Calculated properties

WC predicts that manganese monogermanide (P6/mmm) (no spin) has a D(E) averaged from about 0.4 eV below to about 0.4 eV above EF of 1.495 states/eV per atom.
HSE06 hybrid DFT gives LaFeCuAl5 (Imm2) (+2.25% shear strain between [001] and [010]) a D(E) averaged from about 0.2 eV below to about 0.2 eV above EF of 0.334 states/eV per atom, a strain energy Es of 1.541 meV atom⁻¹ and a shear component of the stress tensor of 1.264 GPa.
MACE-MPA-0 (machine-learned potential) predicts that EuFCl (P4/nmm) (+2% uniaxial strain along [001]) has a mean atomic volume of 19.2 A^3/atom.
HSE06 hybrid DFT predicts that Ba2Pd3P3 (Immm) has a mean atomic volume of 20.6 A^3/atom.
HSE06 hybrid DFT gives Nb3Mn5Co3Zn (P3m1) a computed band-gap energy of 0.00 eV.
DFT-LDA gives MnMoP2 (P6_3/mmc) a D(E) averaged from about 0.2 eV below to about 0.2 eV above EF of 0.570 states/eV per atom and a maximum site-projected spin moment of 1.204 Bohr magnetons.
DFT (PBEsol) predicts that yttrium titanium tantalum oxide (P-31c) has a B0 of 165 GPa.
r2SCAN meta-GGA gives AgLiIn2Te4 (Fmm2) (remark: doubtful: it includes the strain energy of another functional's geometry) a relative energy vs. I-4 ordering of 8.298 meV atom⁻¹.